Calculated properties

[DFT (r2SCAN)] Ta₂MoN₅ [P2/c]: net magnetization = 0.0 μB per atom
[DFT (r2SCAN)] LuFe₂GeC [Cmcm]: net magnetization = 0.0 μB per atom
[DFT (r2SCAN)] TiNb2Al [F-43m]: net magnetization = 0.0 μB per atom
[DFT (r2SCAN)] Ni₂Al₂Si [P3̄m1]: net magnetization = 0.0 μB per atom
[r2SCAN+rVV10] FeGeTe3 [C2/m]: net magnetization = 0.0 μB per atom
[r2SCAN+rVV10] Ir2OS3 [R3m]: net magnetization = 0.0 μB per atom
[r2SCAN+rVV10] RbTlBr₄ [I4₁/a]: net magnetization = 0.0 μB per atom
[DFT (r2SCAN)] Co₄Pt₅Sb [P4/m]: net magnetization = 0.9 μB per atom
[r2SCAN+U] NaFe₃Pt₂O₉ [R3̄c] (remark: the magnetic order is undecided): net magnetization = 0.3 μB per atom
[DFT (r2SCAN)] SrGa₂Sn₃ [Pmc2₁]: net magnetization = 0.0 μB per atom
[DFT (r2SCAN)] SbF₃ [Ama2]: net magnetization = 0.0 μB per atom
[DFT (r2SCAN)] ScSi3N5 [I4/m]: net magnetization = 0.0 μB per atom
[r2SCAN+rVV10] ScSbF6 [Cc]: net magnetization = 0.0 μB per atom
[DFT (r2SCAN)] BaSnRuO5 [R3m]: net magnetization = 0.0 μB per atom
[r2SCAN+U+rVV10] Cr₂SiO₄ [Fddd]: net magnetization = 0.0 μB per atom
[r2SCAN+U] MgSc2O4 [P4122]: net magnetization = 0.0 μB per atom